Calculated properties

the reaction Co(tmeda)* → Co(CH3N(CH2)CH2CH2N(CH3)CH3)* + H* on Al/Co-terminated CoAl(110), tmeda: tetramethylethylenediamine by r2SCAN+rVV10//rev-vdW-DF2 (remark: the same calculation in rev-vdW-DF2 missed its lab check; the energy of spin polarization is rev-vdW-DF2's; the program warned about an electronic state; the slab's lower magnetic state isn't used) -> activation barrier from the adsorbed reactant 0.87 eV
reaction cyclo[CH₂CH₂CH₂CH₂CH₂CH₂]* → cyclo[CH₂CH₂CH₂CH₂CH₂CH]* + H* on Si-terminated Mo₃Si(110) by rev-vdW-DF2 (remark: this method missed its lab check; the barrier may be too low, as DFT didn't follow the whole path) -> activation barrier from the adsorbed reactant 1.25 eV, energy of the transition state relative to the gas-phase reactant 0.72 eV
dissociation of adsorbed SiCl₂F into SiCl₂* and F* on Si-terminated Mo₅Si₃(110) by RPBE//rev-vdW-DF2 -> activation barrier from the adsorbed reactant 0.45 eV
SiClF(a) → SiCl(a) + F(a) on the (110) face of CsCl-prototype RuSi terminated by both Ru and Si by optB88-vdW//rev-vdW-DF2 (remark: the same calculation in rev-vdW-DF2 missed its lab check) -> activation barrier from the adsorbed reactant 0.70 eV
isomerization of the cyclic adsorbate cyclo[C(C)CCHCHCH]* to ring-opened CCHCHCHCC* on Rh(211) by r2SCAN+rVV10//rev-vdW-DF2 (remark: the same calculation in rev-vdW-DF2 missed its lab check; the slab's lower magnetic state isn't used) -> activation barrier from the adsorbed reactant 0.74 eV
the reaction SiHN(CH3)2* → SiN(CH3)2* + H* on Si-terminated C49-TiSi2(021) (axes a < c < b) by r2SCAN+rVV10//rev-vdW-DF2 (remark: the same calculation in rev-vdW-DF2 missed its lab check) -> activation barrier from the adsorbed reactant 0.47 eV
the reaction NH2NH* → NHNH* + H* on Mo(110) by rev-vdW-DF2 (remark: this method missed its lab check) -> activation barrier from the adsorbed reactant 0.97 eV
reaction Si(CH3)3(OC(CF3)(CHC(CF3)(O)))* → hfac* + Si(CH3)3* on Ru(0001), hfac: hexafluoroacetylacetonate by optB88-vdW//rev-vdW-DF2 (remark: the same calculation in rev-vdW-DF2 missed its lab check) -> activation barrier from the adsorbed reactant 1.10 eV, energy of the transition state relative to the gas-phase reactant -1.73 eV